Computed values

compound & case & theory & remark & ¹⁷O quadrupole coupling constant (C_Q) [MHz] \\
\hline
underdense amorphous InGaZnO4 of density 5.24 g/cm³ & O atom (bonded to 1 In and 2 Ga; 3.04 Å from the defect) at interstitial H (charge -1; as H on metal; nearest metals In at 1.8 Å, In at 1.9 Å, Zn at 2.6 Å, Ga at 2.8 Å and In at 3.4 Å) & HSE06 on r2SCAN geometries & such values missed their lab check; a learned potential made the glass; usually not the lowest form at this charge; includes a lasting rearrangement of the glass & 4.96 \\